Relaxed structures from a DFT study of Cl on Se's site next to Mo on W's site in WSe2 (P63/mmc); 2H polytype, at the measured lattice

They can include metastable forms, forms that only their symmetry keeps from distorting, and reference structures, such as a clean host or a free molecule. Many lattices were held, and may come from another functional. Learned potentials proposed many of the starting structures, and made any amorphous part.

A supercell with the defect (1 Cl, 1 Mo, 79 Se and 39 W atoms, charge +1), relaxed in r2SCAN:
120
Lattice="6.564 -11.3692 0 3.282 0 12.96 -11.487 -8.5269 0" pbc="T T T"
Se -3.283 -18.948 1.57
Se -4.924 -16.106 1.571
Se -1.642 -16.106 1.571
Se -6.564 -13.264 1.571
Se -3.283 -13.264 1.571
Se -0.001 -13.265 1.572
Se 3.283 -13.264 1.572
Se -8.205 -10.422 1.57
Se -4.924 -10.422 1.571
Se -1.642 -10.423 1.572
Se 1.639 -10.423 1.572
Se 4.922 -10.425 1.572
Se -6.565 -7.58 1.57
Se -3.283 -7.58 1.571
Se -0.002 -7.581 1.571
Se 3.281 -7.58 1.571
Se -4.924 -4.738 1.571
Se -1.642 -4.738 1.571
Se 1.64 -4.738 1.571
Se -0.004 -1.894 1.571
W -4.924 -18.002 3.239
W -1.641 -18.001 3.239
W -6.565 -15.159 3.239
W -3.282 -15.159 3.239
W 0 -15.159 3.239
W -8.206 -12.317 3.239
W -4.924 -12.316 3.24
W -1.642 -12.317 3.24
W 1.64 -12.317 3.24
W 4.922 -12.317 3.243
W -9.847 -9.474 3.238
W -6.564 -9.474 3.239
W -3.283 -9.474 3.24
W -0.001 -9.474 3.24
W 3.281 -9.475 3.24
W -4.923 -6.632 3.239
W -1.642 -6.632 3.24
W 1.64 -6.633 3.239
W -3.282 -3.79 3.239
W -0.001 -3.79 3.239
Se -3.282 -18.949 4.907
Se -4.923 -16.107 4.907
Se -1.641 -16.106 4.908
Se -6.565 -13.265 4.908
Se -3.283 -13.264 4.908
Se -0.001 -13.264 4.909
Se 3.28 -13.265 4.909
Se -8.205 -10.422 4.907
Se -4.923 -10.421 4.908
Se -1.642 -10.422 4.909
Se 1.64 -10.422 4.909
Se 4.923 -10.421 4.909
Se -6.564 -7.579 4.908
Se -3.283 -7.579 4.909
Se -0.001 -7.579 4.909
Se 3.281 -7.58 4.908
Se -4.924 -4.737 4.908
Se -1.642 -4.737 4.908
Se 1.641 -4.738 4.908
Se 0.001 -1.896 4.908
Se -1.646 -18.002 8.05
Se 4.927 -12.325 8.047
Se 6.576 -9.469 8.047
Se 0.001 -3.781 8.05
Se -3.276 -15.159 8.056
Se 0.002 -15.162 8.054
Se 3.286 -15.161 8.055
Se -4.919 -12.314 8.058
Se -1.636 -12.317 8.053
Se 1.646 -12.319 8.053
Se -6.563 -9.485 8.054
Se -3.276 -9.474 8.053
Se 0.007 -9.473 8.051
Se 3.291 -9.475 8.053
Se -4.923 -6.635 8.054
Se -1.637 -6.629 8.053
Se 1.649 -6.628 8.054
Se 4.932 -6.63 8.054
Se 3.295 -3.78 8.054
Se 1.644 -0.946 8.052
W -1.637 -16.111 9.727
W 1.642 -16.108 9.723
W -3.276 -13.263 9.725
W 0.004 -13.266 9.723
W 3.288 -13.265 9.726
W -4.919 -10.417 9.728
W -1.634 -10.422 9.722
W 1.648 -10.423 9.721
W 4.94 -10.429 9.719
W 8.205 -10.415 9.711
W -6.57 -7.592 9.72
W -3.278 -7.579 9.722
W 0.005 -7.576 9.721
W 3.292 -7.578 9.722
W 6.571 -7.581 9.727
W -1.633 -4.734 9.726
W 1.652 -4.722 9.72
W 4.926 -4.737 9.729
W -0.003 -1.894 9.711
Mo 3.288 -1.896 9.72
Cl 1.635 -0.941 11.29
Se -1.642 -18.01 11.392
Se -3.275 -15.158 11.396
Se 0.005 -15.159 11.394
Se 3.285 -15.161 11.394
Se -4.916 -12.316 11.395
Se -1.634 -12.315 11.393
Se 1.645 -12.315 11.392
Se 4.93 -12.317 11.393
Se -6.56 -9.477 11.393
Se -3.271 -9.472 11.393
Se 0.009 -9.471 11.39
Se 3.293 -9.477 11.388
Se 6.571 -9.478 11.394
Se -4.923 -6.636 11.389
Se -1.635 -6.631 11.391
Se 1.648 -6.626 11.388
Se 4.929 -6.634 11.395
Se 0.01 -3.781 11.391
Se 3.288 -3.787 11.393
